DFT results

When 2H-WSe2 (P63/mmc) substitutionally doped with arsenic to 3.2×10²⁰ cm⁻³ (1% of the selenium sites) (bulk layered crystal, periodic array of neutral dopants, at the undoped r2SCAN+rVV10 lattice, no spin-orbit coupling) is calculated with LAK on r2SCAN+rVV10 geometries (remark: the same calculation in HSE06 missed its lab check), the calculated carrier-induced bandgap shift at matched hole density (undoped host, uniform neutralising background) is 0.001 eV.

We ran r2SCAN on a free-standing 0.21 nm thick (100) film of Cu3Al [Pmmn] (with the a axis shorter than b, 1 atomic layer, 300 K, current along [010]) (remark: not checked against measurements) and found that its ballistic-limit G/W is 3.78 G₀/nm, its ballistic Landauer conductance per cross-sectional area G/A is 1.40 ×10¹⁵ S/m², its ballistic conductance per area normalized to the bulk value is 1.48 and its conductivity relative to bulk at the same constant relaxation time is 1.44.

We ran r2SCAN+rVV10//rev-vdW-DF2 on CH3CHC/Mo5Si3(110) (Si-terminated) (remark: the same calculation in rev-vdW-DF2 missed its lab check) and found that its formation energy relative to CH4(g) and H2(g) is 2.72 eV.

We ran ωB97M-V//ωB97X-D3(BJ) on gaseous ScHEt2 (name: diethylhydridoscandium) and found that its cation relaxation energy (E_relaxed − E_neutral geometry) is -0.83 eV.

When gaseous PtCl4⁻ (doublet, anion of: platinum tetrachloride) is calculated with ωB97X-D3(BJ), the vibrational zero-point energy is 0.132 eV, the lowest harmonic vibrational frequency is 37 cm-1 and the max. harmonic vib. freq. is 382 cm-1.

When the decomposition of SiClF2* into SiF2* and Cl* over Ni/Si-terminated NiSi(010) (lattice constants ordered b < a < c) is calculated with RPBE//rev-vdW-DF2, the barrier height from the adsorbed reactant to the transition state is 0.20 eV.

When an ordered monolayer of the sulfonic acid C4H10O3S (R-SO3H → RSO3* + H*, R = butyl, H* on a surface anion) on clean anatase TiO2(101) surface (5.17 molecules per nm², 2 per cell) is calculated with rev-vdW-DF2 (remark: this kind of calculation missed its lab check), the d_SAM (top uncoated-surface atom to top adsorbate atom, excl. H) is 7.5 Å.

We ran PBE0-D3(BJ)//ωB97X-D3(BJ) on the gas-phase dissociation BMe(NH2)2 → B(NH2)2 + CH3 (remark: not checked against measurements) and found that its ΔE_diss(0 K) is 4.33 eV.

We ran ωB97M-V//ωB97X-D3(BJ) on gaseous RhMe3 (name: trimethylrhodium) and found that its Rh-centred 4d character of the orbital holding the additional electron in the structurally relaxed anion is 58 %, its C-centred 2p character of the orbital holding the additional electron in the structurally relaxed anion is 31 %, its C-centred 2s character of the orbital holding the additional electron in the structurally relaxed anion is 4 % and its root-mean-square orbital radius r_rms of the excess electron (relaxed anion) is 1.7 Å.

We ran LAK on r2SCAN geometries on an In atom (bonded to 6 O; 2.59 Å from the defect) at interstitial H (charge -1; as a hydroxyl; nearest metals In at 2.6 Å, In at 2.7 Å, Ga at 2.8 Å, In at 2.8 Å and In at 3.0 Å) in amorphous InGaZnO4 quenched at 270 K/ps (remark: such values missed their lab check, which had only other elements; a learned potential made the glass; metals trap two of the electrons, and in HSE06 such forms are almost never as stable as charge +1; includes a lasting rearrangement of the glass) and found that its C_Q (e²qQ/h) of ¹¹⁵In is -182 MHz.

When wurtzite GaN with Ca on 33.3% of the cation sites and Ta on 16.7% of the cation sites (stress-free, one quasi-random Ga24Ca16Ta8N48 cell, single domain) is calculated with r2SCAN+rVV10 (remark: this method missed its lab check; uncertain, as one strain is very soft), the d31 is -8.5 pm/V and the d15 is -7.5 pm/V.

We ran ωB97X-D3(BJ) on the transition state of the gas-phase addition MoO2Cl2 + HCHO → Mo(HCOO)(OH)Cl2 (triplet path, step 1 of 2) and found that its unsigned imaginary frequency νi is 359 cm-1, its r_Mo–O (extra reactant–reactant bond) is 2.18 Å, its Mo-O Mayer bond order (extra bond between the reactants) is 0.38, its overall charge on the first reactant's atoms by Hirshfeld (stockholder) partitioning is -0.17 e and its excess of spin-up over spin-down electrons on the first reactant's atoms is 1.81.

When phosphorus incorporated on the oxygen sublattice in B1 magnesium oxide (net spin 1 μB at charge 0 and 0 μB at charge -1) is calculated with r2SCAN (remark: the carrier changes its orbital on the way; such barriers missed their lab check, and real ones can be far lower), the classical electron capture barrier at charge 0 from the configuration coordinate diagram is 1.06 eV, the Marcus electron-capture barrier, q = 0 is 1.13 eV and the ΔEb for h⁺ capture (Marcus), initial charge state -1 is 0.51 eV.

When the reaction Co(CO)4(g) → Co(s) + 4 CO(g) is calculated with ωB97M(2) with measured sublimation enthalpies (remark: the same calculation in ωB97M-V missed its lab check), the ΔH(298 K) of reaction is 2.95 eV.

When the product complex of the gas-phase protolysis Ru(EtCp)(dmpd) + CH3OH → Ru(CH3O)(EtCp) + Hdmpd (singlet; Hdmpd: 2,4-dimethyl-1,3-pentadiene, dmpd: 2,4-dimethylpentadienyl) is calculated with ωB97X-D3(BJ), the entropy with respect to the infinitely separated reactants (298 K, 1 bar) is -179.0 J/(mol K) and the overall charge on the first reactant's atoms by Hirshfeld (stockholder) partitioning is 0.30 e.

When interstitial C in RhSi [P213] is calculated with RPBE (remark: not checked against measurements), the defect formation energy relative to the lowest-energy C site at the Rh-rich limit where a native defect becomes spontaneous is 0.75 eV, the defect formation energy relative to the lowest-energy C site at the Si-rich limit where a native defect becomes spontaneous is 0.24 eV and the formation energy above that of the most favorable C site, for chemical potentials at the middle of their allowed range is 0.00 eV.

We ran r2SCAN with spin–orbit coupling on WNiP [P-62m] (r2SCAN structure) and found that its G/A (ballistic) across (0001) is 0.393 ×10¹⁵ S/m², its G/A (ballistic) across (10-10) is 0.434 ×10¹⁵ S/m², its G/A (ballistic) across (11-20) is 0.439 ×10¹⁵ S/m² and its G/A (ballistic) across (10-11) is 0.412 ×10¹⁵ S/m².

We ran a collision-limit estimate on ωB97M(2)//PBE0-D3(BJ) on the gas-phase reaction Ca(iPr-fmd)2 → Ca(iPr-fmd) + iPr-fmd (iPr-fmd: N,N'-diisopropylformamidinato) (remark: not checked against measurements) and found that its log10 of the upper-bound first-order rate constant (s⁻¹) in the high-pressure limit at 200 °C is -27.7, its log10 of the upper-bound first-order rate constant (s⁻¹) in the high-pressure limit at 300 °C is -19.2 and its log10 of the upper-bound first-order rate constant (s⁻¹) in the high-pressure limit at 400 °C is -13.3.

When SiH3(NMe2) adsorbed on bare NiAl(110) (coverage 1.08 per nm², intact) is calculated with r2SCAN+rVV10 (remark: this method missed its lab check), the adsorption energy (negative if bound) is -1.97 eV.

When a C vacancy near the interface of SiO2 on 4H-SiC(11-20) (6.8 Å into the 4H-SiC from interface 2, at a site bonded to 4 Si) is calculated with HISS (remark: one site in one model; the same calculation in HSE06 missed its lab check), the U_eff (q = +1) is 0.07 eV, the U_eff (q = 0) is 1.21 eV and the U_eff (q = -1) is -0.11 eV.

We ran r2SCAN+rVV10 on Zr(NEtMe)4 adsorbed on bare Mo(110) (coverage 0.65 per nm², intact) (remark: this method missed its lab check) and found that its adsorption energy (negative if bound) is -3.88 eV.

When an O atom (bonded to 1 In and 3 Zn at 1.92 to 2.18 Å) in amorphous multicomponent oxide with In, Ga and Zn cations in a mole ratio of 5:1:6 (defect-free, quenched sample 2) is calculated with LAK on r2SCAN geometries (remark: such values missed their lab check; a learned potential made the glass), the C_Q (e²qQ/h) of ¹⁷O is -2.08 MHz.

When a C atom (bonded to H, 2 C and Co; one of 5 alike) of gaseous dicarbonyl(cyclopentadienyl)cobalt (CoCp(CO)2) (isolated molecule) is calculated with r2SCAN on r2SCAN+rVV10 geometries, the ground-state partial charge on C from Bader analysis is -0.14 e, the QTAIM charge of C in the presence of the core hole, including the hole's charge is -1.24 e and the max–min spread in initial-state C 1s chemical shifts among like atoms is 0.25 eV.

We ran ωB97M-V//ωB97X-D3(BJ) on gaseous TiCl2(OSiH3) (name: dichloro(siloxo)titanium) (remark: not checked against measurements) and found that its adiabatic ionization energy is 8.48 eV.

When solid Zr(C9H20N3)2Cl2 (C9H20N3 has SMILES CCN=C([N-]C(C)(C)C)N(C)C) (molecular crystal, space group P21/c, 4 formula units per primitive cell, an ordered model of a disordered crystal) is calculated with PBE0-D4//rev-vdW-DF2 (remark: the same calculation in rev-vdW-DF2 missed its lab check on differences between like compounds), the sublimation energy at 0 K without ZPE is 133.3 kJ mol⁻¹, the Δ_subH at 298 K (approximated by static Δ_subE − 2RT) is 128.4 kJ mol⁻¹ and the static sublimation energy (D4 dispersion term only) is 136.0 kJ mol⁻¹.

We ran r2SCAN ΔSCF on interstitial Pt in α-quartz SiO2 [P3221] (charge 0, atom: O with 2 Si at 1.67 to 1.68 Å and 1 Pt at 2.07 Å, 2.1 Å from the defect) (remark: such values missed their lab check) and found that its O 1s core-level shift relative to the perfect crystal is 1.11 eV, its O 1s BE shift due to initial-state effects, relative to the perfect lattice is 1.61 eV and its screening contribution to the O 1s binding-energy shift with respect to the pristine crystal is -0.50 eV.

We ran harmonic transition-state theory on r2SCAN+rVV10//rev-vdW-DF2 on amidinate ligand transfer to the Ru(10-15) surface (RuO(Me-amd)* → RuO* + Me-amd*) (Me-amd: N,N'-dimethylacetamidinate) (remark: the same calculation in rev-vdW-DF2 missed its lab check on barriers; the barrier may be too low, as DFT didn't follow the whole path) and found that its decadic logarithm of the forward rate coefficient in s⁻¹ at 200 °C is 4.7, its decadic logarithm of the forward rate coefficient in s⁻¹ at 300 °C is 6.2, its decadic logarithm of the forward rate coefficient in s⁻¹ at 400 °C is 7.2 and its lg(k_rev/s⁻¹) at 300 °C, site-normalised, unit coverages is 1.2.

We ran PBEsol ΔSCF on r2SCAN geometries on yttrium incorporated on the tin sublattice in rutile tin dioxide [P42/mnm, No. 136] (charge -1, atom: Sn with 6 O at 2.02 to 2.08 Å, 3.2 Å from the defect) (remark: such values missed their lab check, which had only other elements) and found that its Sn 3d core-level shift relative to the perfect crystal is -0.51 eV.

We ran PBEsol on rescaled r2SCAN geometries on a freestanding 0.47 nm thick membrane with (111) surface orientation, made of scandium trialuminide (Al3Sc) [Pm-3m, No. 221] (2 atomic layers) (remark: this method missed its lab check on elements' work functions) and found that its Φ is 4.10 eV.

We ran TASK on interstitial O near the interface of amorphous SiO2 on amorphous InGaZnO4 (3.2 Å into the amorphous InGaZnO4 from interface 2, bonded to 2 In + 1 O at charge +1, bonded to 3 In + 1 Zn at charge -2) (remark: one site in one model; includes a wider rearrangement of the stack; the same calculation in HSE06 missed its lab check) and found that its U_eff (q = 0) is 1.58 eV and its U_eff (q = -1) is -1.42 eV.

When PO⁺ formation from gas-phase P(O)H (e⁻ + P(O)H → PO⁺ + H + 2e⁻) is calculated with ωB97M-V//ωB97X-D3(BJ) (remark: not checked against measurements), the thermochemical threshold at 0 K is 11.11 eV.

We ran PBEsol on the RP-type layered perovskite Ca3Zr2O7 (stress-free, space group Cmc21, the ideal Ruddlesden-Popper cell's axes a ≤ b, single domain at 0 K and fixed strain) (remark: not checked against measurements) and found that its static relative permittivity along the a axis is 27.3, its static εr along b is 27.3 and its c-axis static κ is 22.2.